First-principles data

GaSbSeTe₂ [#12] was studied in r2SCAN+D3(BJ), where its lowest optical phonon at the zone centre (negative if imaginary) equals 20.43 cm⁻¹.
Ca₂InGaAs₂ [#99] (under 3 GPa) was studied in r²SCAN, where its lowest optical phonon at the zone centre (negative if imaginary) equals 53.06 cm⁻¹.
Sr₂AuO₄ [#139] was studied in r²SCAN, where its lowest optical phonon at the zone centre (negative if imaginary) equals 81.07 cm⁻¹.
Within r²SCAN, Ti₃NbAl₂C₂ [#156] is found to have a lowest optical phonon at the zone centre (negative if imaginary) of 95.13 cm⁻¹.
In3RhGa2 [Immm] (on the lattice of Mg3RhGa2) was studied in HSE06 (remark: doubtful: it relaxed to a cell whose proportions differ from the given one's by over 8%), where its lowest optical phonon at the zone centre (negative if imaginary) equals 55.03 cm⁻¹.
Within HSE06, CuPSe [#31] is found to have a lowest optical phonon at the zone centre (negative if imaginary) of 87.08 cm⁻¹.
MoCr₇ [#139] (+2% biaxial strain parallel to (001), zero out-of-plane strain) was studied in r²SCAN, where its lowest optical phonon at the zone centre (negative if imaginary) equals 161.7 cm⁻¹.
Ag₄Pd₄Ge [#139] was studied in PET-OMat-S (machine-learned potential), where its lowest optical phonon at the zone centre (negative if imaginary) equals 77.85 cm⁻¹.
Within PBEsol, ZrPd₆Sb [#123] is found to have a lowest optical phonon at the zone centre (negative if imaginary) of 75.53 cm⁻¹, a resistivity from phonons at 300 K (in the basal plane) of 38.23 μΩ cm, a resistivity from phonons at 300 K (along c) of 60.87 μΩ cm, an electron-phonon coupling constant λ of 0.349 and an electrons' mean free path at 300 K of 4.997 nm.
Within r²SCAN, CaCu5-type SrPt₅ ((10-10)-plane biaxial strain: -2.4%) is found to have a lowest optical phonon at the zone centre (negative if imaginary) of 64.28 cm⁻¹.
Within r²SCAN, LaMo2Si2C [P4/mmm] (+1.6% uniaxial strain along [110]) is found to have a lowest optical phonon at the zone centre (negative if imaginary) of 118.0 cm⁻¹.
Within MACE-MPA-0 (machine-learned potential), In₅P₂Sb₃ [#119] is found to have a lowest optical phonon at the zone centre (negative if imaginary) of 36.43 cm⁻¹.